First-principles data

ωB97X-D3(BJ) predicts that gaseous TaF4(OiPr)⁻ (doublet, anion of: tetrafluoro(isopropoxo)tantalum) has a largest fluorine–tantalum–oxygen bond angle of 116 degrees. ωB97X-D3(BJ) predicts that gaseous TaF3(OH)⁻ (singlet, anion of: trifluoro(hydroxo)tantalum) has a largest fluorine–tantalum–oxygen bond angle of 177 degrees.